Calculated properties

ωB97X-D3(BJ) gives gaseous GeCl3(NCO)⁻ (doublet, anion of: trichloro(isocyanato)germane) a shortest central atom–ligand distance d(Ge–Cl) of 2.207 Å, a longest centre–ligand distance r_max(Ge–Cl) of 2.349 Å, a distance between the germanium and nitrogen atoms of 1.878 Å, a smallest angle subtended at germanium by two bonded chlorine atoms of 102 °, a max. bond angle Cl-Ge-Cl of 151 ° and a minimum Cl-Ge-N angle of 96 °.